crystal  system  theory  remark  result
gaseous WOF2  name: difluorooxotungsten  r2SCAN-D4//ωB97X-D3(BJ)  -  E(triplet) − E(singlet) 0.13 eV
gaseous Pd(hfac)⁺  singlet, cation of: (hexafluoroacetylacetonato)palladium  B2GP-PLYP-D3(BJ)//ωB97X-D3(BJ)  -  E(triplet) − E(singlet) 0.42 eV
gaseous WO2H⁻  singlet, anion of: hydridodioxotungsten  r2SCAN-D4//ωB97X-D3(BJ)  a ground state's spin is unsure  E(triplet) − E(singlet) 0.05 eV
gaseous HfCp(OH)  name: (cyclopentadienyl)(hydroxo)hafnium  PBE0-D3(BJ)//ωB97X-D3(BJ)  -  E(triplet) − E(singlet) 0.09 eV
gaseous RuMe3⁻  singlet, anion of: trimethylruthenium  r2SCAN-D4//ωB97X-D3(BJ)  -  E(triplet) − E(singlet) 0.56 eV
gaseous RhBr4⁺  singlet, cation of: rhodium tetrabromide  r2SCAN-D4//ωB97X-D3(BJ)  -  E(triplet) − E(singlet) 1.11 eV; ΔEel (quintet − singlet) 1.17 eV
gaseous MoO2(NEtMe)⁻  singlet, anion of: (ethylmethylamido)dioxomolybdenum  PBE0-D3(BJ)//ωB97X-D3(BJ)  -  E(triplet) − E(singlet) 0.21 eV
gaseous SbFBr⁻  singlet, anion of: bromofluoroantimony  PBE0-D3(BJ)//ωB97X-D3(BJ)  a ground state's spin is unsure  E(triplet) − E(singlet) -0.03 eV